ZrGeO4 (space group Cmmm) | r2SCAN+D3(BJ)-ATM | maximum zone-centre phonon frequency ω_max of the modelled cell: 811.2 1/cm
monoclinic BiAlZnTe (space group Cm, No. 8) | r²SCAN | maximum zone-centre phonon frequency ω_max of the modelled cell: 303.4 1/cm
Cs4Ba3SrAs2Sb2 (space group Fmm2) | GGA-PBEsol | maximum zone-centre phonon frequency ω_max of the modelled cell: 132.8 1/cm | alloy formation enthalpy from the P4mm parent compounds Cs₂Sr₂AsSb and Cs₂Ba₂AsSb: 2.323 meV atom⁻¹
monoclinic Sn₃SiO₈ (space group C2, No. 5) | r²SCAN | maximum zone-centre phonon frequency ω_max of the modelled cell: 985.5 1/cm | alloy formation enthalpy from the I-4 parent compounds SnO₂ and SiO₂: 7.482 meV atom⁻¹
tetragonal Ni₄ZrTiHfSb₄ (space group I-4, No. 82) | HSE | maximum zone-centre phonon frequency ω_max of the modelled cell: 259.5 1/cm | alloy formation enthalpy from the I-42m parent compounds Hf₂ZrNi₄Sb₄ and Ti₂ZrNi₄Sb₄: 2.522 meV atom⁻¹
monoclinic HfPbO₃ (space group Cm, No. 8) | GGA-PBEsol | maximum zone-centre phonon frequency ω_max of the modelled cell: 772.1 1/cm
monoclinic ScLiK₂I₅Br (space group Cm, No. 8) | GGA-PBEsol | maximum zone-centre phonon frequency ω_max of the modelled cell: 243.3 1/cm | alloy formation enthalpy from the I4/m parent compounds K₂LiScBr₆ and K₂LiScI₆: 1.990 meV atom⁻¹
tetragonal SnSr₂BaO (space group P4/mmm, No. 123) | r²SCAN | maximum zone-centre phonon frequency ω_max of the modelled cell: 253.2 1/cm | alloy formation enthalpy from the Pm-3m parent compounds Ba₃SnO and Sr₃SnO: 27.91 meV atom⁻¹